Calculated properties

A Ga atom (with a share of the trapped electrons; neighbours O at 1.88, 1.88 and 1.89 Å; nearest metal Ga at 2.39 Å; 1.35 Å from the defect) at an O vacancy (charge 0; the missing O was bonded to 3 Ga; nearest metals Ga at 1.4 Å, Ga at 1.9 Å, Ga at 2.7 Å, Zn at 3.2 Å and Ga at 3.5 Å) in a-Ga-Zn-O (cation ratio Ga:Zn = 2:1) was studied in LAK on r²SCAN geometries (remark: such values missed their lab check; a learned potential made the glass), where its quadrupole coupling C_Q of ⁷¹Ga equals -20.5 MHz and its field-gradient asymmetry η equals 0.40.
Within BEEF-vdW on rev-vdW-DF2 geometries, an ordered monolayer of the thiol C7H8S (R-SH → RS* + ½ H2, R = benzyl) on (111) face of bare silver (3.97 molecules per nm², 2 per cell) (remark: not checked against measurements) is found to have a work function of the uncoated surface of 4.67 eV.